According to r2SCAN on HSE06 geometries, Sn on Si's site next to interstitial Cr in diamond cubic Si (space group Fd-3m) (charge +1, spin 5/2, about C2v symmetry, nucleus: Si with 4 Si at 2.32 to 2.36 Å, 4.83 Å from the atom with the most spin, mean of 2 alike) has a spin-up minus spin-down electron count in the atom's Voronoi cell of 0.013 electrons. At the r2SCAN on HSE06 geometries level, the Se$_{O}$ defect in monoclinic ZrO$_2$ (space group P2$_1$/c) (charge -1, spin 1/2, on the O site with 3 Zr at a mean 2.09 Å, about C1 symmetry, nucleus: Zr with 7 O at 2.06 to 2.31 Å, 5.59 Å from the atom with the most spin) shows a spin-up minus spin-down electron count in the atom's Voronoi cell of 0.006 electrons. At the DD-PBE0 on HSE06 geometries level, the Ru$_{Si}$ defect in 3C-SiC (3C polytype, charge +1, spin 1/2, about D2d symmetry, nucleus: Ru with 4 C at 1.96 Å, part of the defect and with the most spin) shows a spin-up minus spin-down electron count in the atom's Voronoi cell of 0.674 electrons. According to PBEsol on HSE06 geometries, Si on Hf's site next to interstitial Cu in monoclinic HfO2 (space group P21/c) (charge +2, spin 1/2, about C1 symmetry, nucleus: Cu with 5 O at 1.91 to 2.24 Å, 1 Si at 2.52 Å and 1 Hf at 2.74 Å, part of the defect and with the most spin) has a spin-up minus spin-down electron count in the atom's Voronoi cell of 0.534 electrons. At the DD-PBE0 on HSE06 geometries level, Ta$_{Hf}$-Sc$_{Hf}$ in ordered Hf$_{0.5}$Zr$_{0.5}$O$_2$ (space group Pc) (polar orthorhombic phase, Hf and Zr in alternate (001) planes, charge +1, spin 1/2, about C1 symmetry, nucleus: Hf with 7 O at 2.04 to 2.25 Å, 2.25 Å from the atom with the most spin) shows a spin-up minus spin-down electron count in the atom's Voronoi cell of -0.012 electrons.